When Mn3ClF5 (space group Cmmm) is calculated with r²SCAN+U, the density is 3.79 g/cc and the signed distance to the hull of all other phases (positive above) is 37 meV atom⁻¹. We ran r2SCAN on Ti3SiN (space group P4/mmm) and found that its density is 4.59 g/cc, its signed distance to the hull of all other phases (positive above) is 264 meV atom⁻¹, its cohesive energy per atom is 5.73 eV per atom and its electronic DOS g(EF) is 0.72 per eV per atom. When HfTaN (hafnium tantalum nitride) (space group P4/nmm) is calculated with r2SCAN, the density is 14.69 g/cc, the signed distance to the hull of all other phases (positive above) is 48 meV atom⁻¹, the cohesive energy per atom is 7.60 eV per atom and the electronic DOS g(EF) is 0.44 per eV per atom. We ran r²SCAN+rVV10 on ordered CuGaTe0.5S1.5 (space group C2) and found that its density is 5.01 g/cc, its signed distance to the hull of all other phases (positive above) is 40 meV atom⁻¹ and its cohesive energy per atom is 3.83 eV per atom. We ran r2SCAN on NbPt3 intermetallic (space group I4/mmm) and found that its density is 18.01 g/cc, its signed distance to the hull of all other phases (positive above) is 15 meV atom⁻¹, its cohesive energy per atom is 6.58 eV per atom and its electronic DOS g(EF) is 0.49 per eV per atom. When PrIn7Se20 (praseodymium indium selenide) (space group Cm) is calculated with r²SCAN+rVV10, the density is 5.39 g/cc. We ran r2SCAN on Ba3SnN (barium tin nitride) (space group P6_3/mmc) and found that its density is 5.22 g/cc, its signed distance to the hull of all other phases (positive above) is 12 meV atom⁻¹, its cohesive energy per atom is 3.57 eV per atom and its electronic DOS g(EF) is 0.63 per eV per atom. We ran r2SCAN on Ti3ZnO (titanium zinc oxide) (space group Cmcm) and found that its density is 5.58 g/cc, its signed distance to the hull of all other phases (positive above) is 0 meV atom⁻¹, its cohesive energy per atom is 4.96 eV per atom and its electronic DOS g(EF) is 0.61 per eV per atom. When PbTi2SnO6 (lead titanium tin oxide) (space group Amm2) is calculated with r²SCAN+U, the density is 6.39 g/cc and the signed distance to the hull of all other phases (positive above) is 50 meV atom⁻¹. When Mg2Zr2Ag intermetallic (space group I4/mmm) is calculated with r2SCAN, the density is 5.33 g/cc, the signed distance to the hull of all other phases (positive above) is 2 meV atom⁻¹, the cohesive energy per atom is 3.63 eV per atom and the electronic DOS g(EF) is 0.64 per eV per atom. We ran r²SCAN+rVV10 on Ba15MnP48 (barium manganese phosphide) (space group P1) and found that its density is 3.77 g/cc, its signed distance to the hull of all other phases (positive above) is 45 meV atom⁻¹ and its cohesive energy per atom is 4.01 eV per atom. When LiZr63 intermetallic (space group Im-3m) is calculated with r2SCAN, the density is 6.48 g/cc, the signed distance to the hull of all other phases (positive above) is 112 meV atom⁻¹, the cohesive energy per atom is 5.51 eV per atom and the electronic DOS g(EF) is 1.44 per eV per atom.